Calculated properties

Within r²SCAN, Ni5Be3 [P4/mmm] is found to have a largest atomic moment of 0.34 μB, a magnetisation of 0.08 T, a size of the spin polarisation at Fermi level of 39 % and a lead of parallel spins over the best other order of 8.1 meV per magnetic atom.
Eu2H3Cl [P-3m1] was studied in r²SCAN, where its bulk modulus equals 44 GPa.